Computed values

KTl2CrO3 (Pnma)
functional: r²SCAN
net moment: 0.4 μB per atom

Fe3Co4Ni2Si3 (P-3m1)
functional: r²SCAN+rVV10
net moment: 1.3 μB per atom

VS2, freestanding sheet, in-plane εxx = εyy = +3%
functional: r²SCAN
net moment: 0.3 μB per atom

FeNi3B2 (Fmm2)
functional: LDA
remark: not the ground state
net moment: 0.2 μB per atom

EuCdSTe (R3m)
functional: HSE
net moment: 1.8 μB per atom

Cu2TiPd (P4/mmm)
functional: LDA
net moment: 0.1 μB per atom

HfV2GeSi (Pbcm)
functional: GGA-PBE
net moment: 0.0 μB per atom

CaCo2Ag3 (P6/mmm)
functional: GGA-PBE
net moment: 0.5 μB per atom